Simulation summary

* ordered InAs$_{0.25}$Sb$_{0.75}$ [#156]: r²SCAN+SOC near-Fermi-level density of states (DOS, window half-width ≈ 0.4 eV) 0.038 states/eV per atom
* Cu$_{4}$Al$_{3}$ [#160], (11$\bar{2}$0) face, 6.8 Å slab: PET-OMat-S (machine-learned potential) surface energy γ 1.2 J/m2
* Bi$_{3}$Te$_{2}$Se$_{2}$ [#12], (110) face, 8.3 Å slab: r²SCAN surface energy γ 0.2 J/m2
* B6C [R-3m], Ge substituting for C, 1 in 8: LDA near-Fermi-level density of states (DOS, window half-width ≈ 0.4 eV) 0.126 states/eV per atom
* Mo3Ge4Si2 [C2/m], Ga substituting for Ge (next to 3 Ge, 5 Mo and 2 Si), 1 in 12: r²SCAN+SOC (remark: doubtful: it includes the strain energy of another functional's geometry) substitutional energy -0.2 eV
* GeSi8C [Cm], As substituting for Ge, 1 in 4: HSE calculated energy of the lowest unoccupied state relative to the highest occupied state 0.000 eV
* BiGaSe3 [P21/m], (010) surface, 11.7 Å film: LDA electron affinity χ 4.3 eV
* HfTeSe$_{4}$ [#10]: r²SCAN+D3(BJ) V/N 27 Å3/atom
* Cd4ZnSe2Te3 [R3m], (11-20) surface, 8.8 Å film: optPBE-vdW valence band maximum below the vacuum level 5.6 eV
* Zn3Al3As2PS3 [Cm]: GGA-PBEsol CBM effective mass 0.18 m0
* Cu$_{2}$ZnSiSe$_{2}$Te$_{2}$ [#42], Ge at the Si position, 1 out of 4: HSE calculated max. energy gap near E$_{F}$ 0.750 eV, calculated energy of the lowest unoccupied state relative to the highest occupied state 0.750 eV
* PbCd$_{3}$S$_{3}$Se [#8], neutral Pb vacancy (next to 2 S and 2 Se), vs. pure elements, 32 atoms/cell: r²SCAN (remark: doubtful: it includes the strain energy of another functional's geometry) E$_{form}$ 1.6 eV
* Ti$_{2}$IrGe$_{2}$ [#128], (100) face, 12.8 Å slab: r²SCAN+SOC (remark: doubtful: it includes the strain energy of another functional's geometry) surface energy γ 1.6 J/m2
* KCuO [#139], Tl at the K position, 1 out of 12: HSE calculated max. energy gap near E$_{F}$ 2.861 eV, calculated energy of the lowest unoccupied state relative to the highest occupied state 2.861 eV
* Ga$_{4}$AlN$_{3}$P$_{2}$ [#5], (100) face, 11.5 Å slab: optB88-vdW calculated minimum direct band gap 0.522 eV
* Ba$_{3}$IrO$_{6}$ [#12], (010) face, 12.0 Å slab: GGA-PBEsol (remark: not the ground state) calculated electronic band gap 0.0 eV